| Compound | Symmetry | Functional | Remark | Atomic volume [Å3/atom] |
|---|---|---|---|---|
| HfZrTi2Mn2Ru2 | P-4m2 | DFT (r2SCAN) | doubtful | 15 |
| Fe3Co2Ga | C2/m | MACE-MPA-0 (machine-learned potential) | - | 12 |